According to r2SCAN, Ga₂N₂Ti₃ (P6₃/mmc, no. 194) has a G-modulus of 85 GPa and a Young's modulus of 217 GPa.
According to r2SCAN, Heusler AlRu₂Ta (spin-unpolarized) has an average volume per atom of 14.6 A^3/atom.
According to HSE06, AuNa₂₃O₃₆Si₁₂ (P1, no. 1) has a calculated electronic band gap of 5.24 eV.
According to HSE06, TiO(SO4) (Pnma) has a calculated electronic band gap of 4.91 eV.
At the HSE06 level, MoSSe₃W (P6̄m2, no. 187) shows a net magnetic moment μ of 0.00 μ_B/atom.
According to r²SCAN+rVV10, Ag₈Na₂O₂₀Rb₅V₅ (I4̄, no. 82) has a m*_DOS,e of 1.83 m_0, a hole DOS mass of 1.72 m_0, a smallest vertical gap to the next band up among states near the conduction band edge of 0.17 eV, a lightest principal electron mass of 0.94 m_0, an electron effective mass in the heaviest direction of 2.01 m_0 and a splitting between the spin-up and spin-down conduction band minima of 0.00 eV.
At the r2SCAN level, Pt₃Re (R3̄m, no. 166) shows a G-modulus of 81 GPa and a Young's modulus of 222 GPa.
At the r²SCAN+rVV10 level, B3AsO6 (P212121) shows a calculated E_g^dir of 5.82 eV.
At the r²SCAN+rVV10 level, Ca₂FeGaO₆ (P2₁/c, no. 14) shows a site magnetic moment (max.) of 2.37 Bohr magnetons, a magnetization of 0.00 T and an energy gain of the FM state over the most stable alternative spin configuration of -12 meV per magnetic atom.
As measured, SSn (Pnma) has a formation enthalpy of -23 kcal/mol. At the r²SCAN+rVV10 level, SSn (R3, no. 146) shows an E_f of -0.47 eV/atom.
At the PBEsol level, Y4CoAu3Pb4 (P-43m) shows an E_f of -0.60 eV/atom.
According to r²SCAN+D4, the (110) surface of Ra2P (I-42d) has a vacuum work function of 2.35 eV.
According to r2SCAN, SrZn3Ti4O12 (Im-3) has a self-trapping energy E_ST of a hole of 0.35 eV and a single-particle level of the hole polaron measured from the VBM of 0.98 eV.
According to r2SCAN, the (010) facet of ClScSi₃Zr (Cmcm, no. 63) has a surface energy of 0.07 J/m^2.
At the r²SCAN+rVV10 level, the (112̄2) facet of La₅SeSn₃ (P6₃/mcm, no. 193) shows a surface energy of 0.97 J/m^2.
At the rev-vdW-DF2 level, BiSn5Se6 (P-1) shows an average volume per atom of 27.3 A^3/atom.
At the r2SCAN level, Pt2GaSi3 (R3m) shows a G-modulus of 36 GPa and a Young's modulus of 102 GPa.
At the r2SCAN level, Ru₂SbTaTeZr (P4̄m2, no. 115) shows an E_f of -0.63 eV/atom.
At the r²SCAN+rVV10 level, Sr4GeTe2 (I-42d) shows a density of 4.75 g/cm^3, an E_compound − E_competing phases of 39 meV atom⁻¹ and a cohesive energy per atom of 3.82 eV/atom.
At the HSE06 level, Sm₃Sc(HO₂)(SeO₄)₄(OH)₃·4H₂O (P1, no. 1) (remark: 4f levels left out) shows a calculated electronic band gap of 4.69 eV.
According to r2SCAN, a neutral Pt vacancy in Ni3Pt2 (P-1) (Pt-rich) has a defect formation enthalpy ΔH_f of 1.42 eV.
According to r²SCAN+rVV10, CsTe₃Y₂ (P3̄m1, no. 164) has a G-modulus of 22 GPa and a Young's modulus of 56 GPa.
According to r²SCAN+rVV10, the (010) surface of Sr2AlHF6 (Pnma) has an ionization potential (semilocal DFT) of 5.99 eV and an electron affinity χ from a semilocal functional of 0.78 eV.
At the the study of adsorption in HSE06 (starting from r²SCAN's structures) level, the (0001) surface of TiTa6V12WS38 (P3) shows an E_ad of C using HSE06 of 3.72 eV, an adsorption energy E_ads of CH₃ calculated with the HSE06 hybrid functional of -0.38 eV and a ΔE_ads(C) − ΔE_ads(CH₃) (HSE06) of 4.10 eV.